According to r2SCAN, Ti on Ga's site next to a vacancy of O in β-Ga2O3 (space group C2/m) (on the Ga site with 6 O neighbours at a mean 2.00 Å and the O site with 4 Ga neighbours at a mean 2.01 Å, net spin 0 μB at charge +3 and 1 μB at charge +2) (remark: one charge is never the lowest (negative U); the pair isn't bound at some charges; the host also self-traps holes; such barriers missed their lab check, and real ones can be far lower) has a classical activation energy for hole capture at charge +2, from the CC diagram of 0.52 eV. According to DD-r2SCAN, Mg on Ti's site in tetragonal SrTiO3 (space group I4/mcm) (net spin 0 μB at charge 0 and 1 μB at charge -1, in a metastable form at charge -1) (remark: one charge is never the lowest (negative U); one vibration describes it poorly; depends on the cell's size; may include a distortion of the host itself; from an extrapolated curve; such barriers missed their lab check, and real ones can be far lower) has an electron capture barrier Eb (classical, CCD, initial charge state q = 0) of 0.20 eV, a Marcus activation energy for electron capture by the defect in charge state 0 of 0.09 eV and an activation barrier for capture of a hole at charge -1, Marcus model of 0.59 eV. At the HISS level, a pair made of vanadium substituting for silicon and a silicon monovacancy in 4H-SiC (on a hexagonal Si lattice site and a quasi-cubic Si lattice site, respectively, total spin moment 1 μB in the -2 charge state and 0 μB in the -3 charge state) (remark: the spin is unsure; a lower electronic state was found; may be a broken-symmetry spin state; such barriers missed their lab check, and real ones can be far lower) shows an electron capture barrier Eb (classical, CCD, initial charge state q = -2) of 0.24 eV and a Marcus activation energy for electron capture by the defect in charge state -2 of 0.24 eV. At the r2SCAN level, a pair made of germanium substituting for silicon and an interstitial hydrogen atom in alpha-quartz SiO₂ (space group P3₂21, no. 154) (net spin moment: 1 μB for charge 0, 0 μB for charge -1) (remark: it has rearranged away from the named sites; one charge is never the lowest (negative U); from an extrapolated curve; such barriers missed their lab check, and real ones can be far lower) shows a classical activation energy for hole capture at charge -1, from the CC diagram of 1.73 eV. According to r2SCAN, a tin monovacancy in rutile SnO₂ (space group P4₂/mnm, no. 136) (total spin moment of 0 μB in the 0 charge state and 1 μB in the -1 charge state, with a metastable structure in the 0 charge state) (remark: the same atoms are lower as another defect; a lower electronic state was found; one vibration describes it poorly; such barriers missed their lab check, and real ones can be far lower) has a classical activation energy for hole capture at charge -1, from the CC diagram of 0.07 eV. According to HSE06, a pair made of aluminum substituting for hafnium and aluminum substituting for hafnium in monoclinic HfO₂ (net spin moment: 1 μB for charge +1, 0 μB for charge 0) (remark: the same atoms are lower as another defect; the host also self-traps holes; from an extrapolated curve; such barriers missed their lab check, and real ones can be far lower) has a classical activation energy for hole capture at charge 0, from the CC diagram of 0.03 eV and an activation barrier for capture of a hole at charge 0, Marcus model of 0.04 eV. At the HSE06 level, a nitrogen-on-boron antisite in hexagonal BN (net spin moment: 1 μB for charge +1, 0 μB for charge 0) (remark: such barriers missed their lab check, and real ones can be far lower) shows a classical activation energy for hole capture at charge 0, from the CC diagram of 0.32 eV and an activation barrier for capture of a hole at charge 0, Marcus model of 0.28 eV. At the HSE06 level, N on O's site in bixbyite In2O3 (space group Ia-3) (net spin 1 μB at charge 0 and 0 μB at charge -1) (remark: such barriers missed their lab check, and real ones can be far lower) shows an electron capture barrier Eb (classical, CCD, initial charge state q = 0) of 0.04 eV and a Marcus activation energy for electron capture by the defect in charge state 0 of 0.03 eV. According to DD-r2SCAN, cobalt substituting for germanium in rutile GeO₂ (space group P4₂/mnm, no. 136) (net spin moment: 1 μB for charge 0, 0 μB for charge -1) (remark: a lower electronic state was found; such barriers missed their lab check, and real ones can be far lower) has an electron capture barrier Eb (classical, CCD, initial charge state q = 0) of 2.33 eV, a classical activation energy for hole capture at charge -1, from the CC diagram of 0.24 eV and an activation barrier for capture of a hole at charge -1, Marcus model of 0.22 eV. According to r2SCAN, a pair made of phosphorus substituting for silicon and phosphorus substituting for silicon in beta-Si₃N₄ (total spin moment of 1 μB in the +1 charge state and 0 μB in the 0 charge state, with a metastable structure in the 0 charge state) (remark: one charge is never the lowest (negative U); such barriers missed their lab check, and real ones can be far lower) has an electron capture barrier Eb (classical, CCD, initial charge state q = +1) of 0.54 eV, a Marcus activation energy for electron capture by the defect in charge state +1 of 0.21 eV and an activation barrier for capture of a hole at charge 0, Marcus model of 0.22 eV. According to HSE06, gold substituting for aluminum in α-Al₂O₃ (net spin moment: 1 μB for charge -1, 0 μB for charge -2) (remark: from an extrapolated curve; such barriers missed their lab check, and real ones can be far lower) has a classical activation energy for hole capture at charge -2, from the CC diagram of 1.62 eV. At the HSE06 level, arsenic substituting for aluminum in 2H-AlN (net spin moment: 1 μB for charge +1, 0 μB for charge 0) (remark: one charge is never the lowest (negative U); one vibration describes it poorly; such barriers missed their lab check, and real ones can be far lower) shows an electron capture barrier Eb (classical, CCD, initial charge state q = +1) of 1.53 eV, a Marcus activation energy for electron capture by the defect in charge state +1 of 0.26 eV, a classical activation energy for hole capture at charge 0, from the CC diagram of 1.02 eV and an activation barrier for capture of a hole at charge 0, Marcus model of 0.39 eV. At the r2SCAN level, tin substituting for lanthanum in hexagonal La₂O₃ (space group P3̄m1, no. 164) (net spin moment: 1 μB for charge -2, 0 μB for charge -3) (remark: one charge is never the lowest (negative U); the same atoms are lower as another defect; such barriers missed their lab check, and real ones can be far lower) shows an electron capture barrier Eb (classical, CCD, initial charge state q = -2) of 0.02 eV and a Marcus activation energy for electron capture by the defect in charge state -2 of 0.01 eV. At the r2SCAN level, antimony substituting for zirconium in baddeleyite (ZrO₂) (net spin moment: 0 μB for charge +1, 1 μB for charge 0) (remark: one charge is never the lowest (negative U); the host also self-traps holes; such barriers missed their lab check, and real ones can be far lower) shows a classical activation energy for hole capture at charge 0, from the CC diagram of 0.61 eV and an activation barrier for capture of a hole at charge 0, Marcus model of 0.48 eV. At the DD-r2SCAN level, a pair made of carbon substituting for oxygen and an interstitial hydrogen atom in ordered Hf₀.₅Zr₀.₅O₂ (space group Pc, no. 7) (O site, CN = 2 Hf + 2 Zr, ⟨d⟩ = 2.19 Å, M = 1 μB (q = 0) and 0 μB (q = -1), metastable geometry for q = 0) (remark: one charge is never the lowest (negative U); the host also self-traps holes; from an extrapolated curve; such barriers missed their lab check, and real ones can be far lower) shows a classical activation energy for hole capture at charge -1, from the CC diagram of 1.03 eV. According to DD-r2SCAN, an oxygen interstitial in cubic Y₂O₃ (total spin moment of 0 μB in the 0 charge state and 1 μB in the -1 charge state, with a metastable structure in the 0 charge state) (remark: a lower electronic state was found; one charge is never the lowest (negative U); one vibration describes it poorly; such barriers missed their lab check, and real ones can be far lower) has an electron capture barrier Eb (classical, CCD, initial charge state q = 0) of 0.06 eV. According to HISS, Be on Ga's site next to a vacancy of Ga in wurtzite GaN (space group P63mc) (net spin 3 μB at charge -1 and 2 μB at charge -2, in a metastable form at charge -2) (remark: the spin is unsure; from an extrapolated curve; such barriers missed their lab check, and real ones can be far lower) has an electron capture barrier Eb (classical, CCD, initial charge state q = -1) of 0.46 eV and a classical activation energy for hole capture at charge -2, from the CC diagram of 0.93 eV. At the DD-r2SCAN level, Os on Ti's site in rutile TiO2 (space group P42/mnm) (net spin 2 μB at charge +2 and 3 μB at charge +1) (remark: depends on the cell's size; the host also self-traps holes; from an extrapolated curve; such barriers missed their lab check, and real ones can be far lower) shows a classical activation energy for hole capture at charge +1, from the CC diagram of 0.11 eV.